Simulation summary

| Crystal | Space group | System | Functional | E_vac − EF [eV] | lab value |
|---|---|---|---|---|---|
| orthorhombic ZrWGe | Pnma | (100) facet, 14.0 Å slab | HSE06 hybrid DFT | 3.03 | - |
| monoclinic BaAg3Sb2 | C2/m | (110) facet, 13.2 Å slab | DFT (PBEsol) | 3.52 | - |
| rhombohedral NbV2C2 | R-3m | (11-20) facet, 9.0 Å slab | DFT-LDA | 3.61 | - |
| cubic Ti6Ga2O | Fm-3m | (111) facet, 9.3 Å slab | SG4 | 4.25 | - |
| tetragonal Nb3B2 | P4/mbm | (101) facet, 8.7 Å slab | DFT (PBEsol) | 3.84 | Nb3B2 (P4/mbm): work function = 3.37 eV (298 K) |
| hexagonal Ca2Pd6As3 | P-62m | (10-10) facet, 6.3 Å slab | HSE06 hybrid DFT | 3.84 | - |
| orthorhombic NbNi4 | Imma | (001) facet, 18.3 Å slab | MGGAC | 4.86 | - |
| monoclinic Ag4Al3 | C2/m | (100) facet, 11.0 Å slab | HSE06 hybrid DFT | 4.44 | - |
| tetragonal MoPd3 | I4/mmm | (100) facet, 7.7 Å slab | r2SCAN meta-GGA | 4.92 | - |
| monoclinic Ti6CN2O3 | C2/m | (100) facet, 12.8 Å slab | r2SCAN meta-GGA | 2.15 | - |
| ZrRh2 | - | thin film exposing the (100) face, thickness ≈ 11 Å, Pt substituted for the outermost Rh | BEEF-vdW | 4.29 | - |
| orthorhombic SrCa2In2Ge | Cmcm | (010) facet, 5.8 Å slab | HSE06 hybrid DFT | 2.82 | - |
| tetragonal Ti4AgAl5 | P4/mmm | (110) facet, 8.0 Å slab | r2SCAN+D3(BJ) | 4.23 | - |
| NbS2 | - | As_S in a sheet, site fraction 1/24 | r2SCAN meta-GGA | 5.55 | - |
| rhombohedral Ta3WC3 | R3m | (11-20) facet, 6.1 Å slab | HSE06 hybrid DFT | 4.04 | - |
| tetragonal LaPtBN | P4/nmm | (100) facet, 3.8 Å slab | DFT (PBEsol) | 3.02 | - |